{"compound": "Sr2Si2S3O3", "space_group": "Fmmm, No. 69", "method": "SevenNet-l3i5 (machine-learned potential)", "formation energy per atom [eV per atom]": -1.5}
{"compound": "W2ReS5Se", "space_group": "Cm, No. 8", "system": "two-dimensional structure, number of layers: 1", "method": "r2SCAN+D3(BJ)", "formation energy per atom [eV per atom]": -0.6}
{"compound": "Ti4In2C", "space_group": "I41/amd, No. 141", "method": "MS-B86bl", "remark": "doubtful: it includes the strain energy of another functional's geometry", "formation energy per atom [eV per atom]": -0.5}
{"compound": "Sb2AsS2", "space_group": "C2/m, No. 12", "method": "r2SCAN+rVV10", "remark": "doubtful: it includes the strain energy of another functional's geometry", "formation energy per atom [eV per atom]": -0.3}
{"compound": "TaVPt2", "space_group": "C2/m, No. 12", "method": "MS0", "remark": "doubtful: it includes the strain energy of another functional's geometry", "formation energy per atom [eV per atom]": -0.7}
{"compound": "ordered Zr0.5Ti0.5NbN2", "space_group": "P3m1, No. 156", "method": "MS-B86bl", "remark": "doubtful: it includes the strain energy of another functional's geometry", "formation energy per atom [eV per atom]": -1.3}
{"compound": "YHf5N6", "space_group": "C2/m", "method": "r2SCAN+SOC", "remark": "doubtful: it includes the strain energy of another functional's geometry", "formation energy per atom [eV per atom]": -1.9}
{"compound": "AgGaSe2O8", "space_group": "C2/m, No. 12", "method": "r2SCAN", "formation energy per atom [eV per atom]": -0.9}